Simulation summary

| crystal | space group | case | theory | remark | result |
|---|---|---|---|---|---|
| 4H-silicon carbide | P63mc | point defect V(Si), quasi-cubic (k) Si site, total magnetic moment 3 μB for q = -1 and 2 μB for q = -2, metastable configuration for q = -1 | HSE06 hybrid DFT | - | E(-2/-1) - E_VBM 2.39 eV; E_CBM - E(-2/-1) 0.75 eV |
| monoclinic HfO2 | P21/c | vacancy of O, on the O site with 3 Hf neighbours at a mean 2.08 Å, net spin 1 μB at charge +1 and 0 μB at charge 0, in a metastable form at charge 0 | DD-r2SCAN | - | E(0/+1) - E_VBM 4.63 eV; E_CBM - E(0/+1) 1.95 eV |
| β-silicon nitride | - | point defect Sb(N), N site, CN = 3 (Si), d_avg = 1.74 Å, M = 1 μB (q = -3), 0 μB (q = -4) | DD-r2SCAN | it has rearranged away from the named sites; one charge is never the lowest (negative U); an unsure charge correction | E(-4/-3) - E_VBM 5.75 eV; E_CBM - E(-4/-3) 1.20 eV |